First-principles data

Q: What does r2SCAN give for the (230) surface of Cu2HgSiTe4 (Pmn21)?
A: The surface energy per unit area is 0.26 J/m².

Q: What does r²SCAN+rVV10 give for the (11-1) surface plane of monoclinic sodium metavanadate (NaVO3) (Cc) (remark: perhaps lowered by a distortion)?
A: The surface energy per unit area is 0.68 J/m².

Q: What does r2SCAN give for the (001) surface plane of orthorhombic alumina (Al2O3) (Pnma)?
A: The surface energy per unit area is 0.78 J/m².
In experiments on Al2O3 (phase not stated), the mean surface energy is 0.905 J/m² (polycrystal).

Q: What does r2SCAN give for the (10-10) surface plane of hexagonal IrLi2Si3 (P63/mmc)?
A: The surface energy per unit area is 1.02 J/m².

Q: What does r²SCAN+rVV10 give for the (11-1) surface of AgCuGa2Te2Se2 (C2)?
A: The surface energy per unit area is 0.50 J/m².

Q: What does r2SCAN give for the (011) surface of LiSr3Y3Sn5O18 (P21/m)?
A: The surface energy per unit area is 0.97 J/m².

Q: What does r²SCAN+rVV10 give for the (010) surface plane of monoclinic VNaCl6 (C2/c) (remark: perhaps lowered by a distortion)?
A: The surface energy per unit area is 0.17 J/m².

Task: estimate the r²SCAN+rVV10 result for the (11-20) surface of ZnAs2Cl2 (R-3m).
Answer: surface energy per unit area 0.56 J/m²